DFT-PBEsol gives the (110) face of Cs2Sb in Pnma (film 8.8 angstroms in thickness) a specific surface energy of 0.3 J m⁻².

DFT (r2SCAN) predicts that Pd4SiP in I4_1/amd has a density of states N(E) averaged over approximately EF ± 0.4 eV of 0.547 states/eV per atom.

MACE-MPA-0 (machine-learned potential) predicts that the (100) face of ZrFeNiSi2 in I-4m2 (film 5.6 angstroms in thickness) has a specific surface energy of 2.2 J m⁻².

hybrid DFT (HSE06) gives LaIrGa3 in Fmm2 a density of states N(E) averaged over approximately EF ± 0.4 eV of 0.464 states/eV per atom.

TM predicts that substitutional N on the O site (2-fold site) in Ca3Ga2O6 in I4/mmm (x_N = 8.33%) has a total spin magnetic moment of the cell of 1 μB and a maximum site-projected spin moment of 0.537 μB.

r²SCAN+SOC predicts that a neutral C vacancy (site 2 of 2) in Nb5TiC6 in C2/m (36-atom host supercell, chemical potentials taken from the elemental phases) (remark: doubtful: it includes the strain energy of another functional's geometry) has a formation energy E_f of 0.4 eV.

PET-OMat-S (machine-learned potential) gives NbCoP in P-62m a lowest zone-center optical phonon frequency (negative if imaginary) of 142.2 cm-1.

EV93 gives the (001) face of LiPF6 in Fm-3m (film 14.6 angstroms in thickness) an ionization potential of 9.3 eV.

EV93 gives substitutional Bi on the Ni site in HfNi2Si2 in I4/mmm (1 out of 10) a density of states N(E) averaged over approximately EF ± 0.4 eV of 0.414 states/eV per atom.

hybrid DFT (HSE06) gives the (10-10) face of Sc3IrGa2Al3 in P-62m (film 23.0 angstroms in thickness) a density of states N(E) averaged over approximately EF ± 0.2 eV of 0.312 states/eV per atom.

hybrid DFT (HSE06) gives the (11-20) face of Fe2Co2PtNi in P-3m1 (film 8.1 angstroms in thickness) (remark: doubtful: the cells may be in different spin or electronic states, so their differences needn't come from the stated change) a density of states N(E) averaged over approximately EF ± 0.2 eV of 0.229 states/eV per atom and a spin polarization near EF of 1.88 %.

DFT-PBEsol gives the (11-20) face of NbMoN in P3m1 (film 7.7 angstroms in thickness) a calculated band gap of 0.0 eV.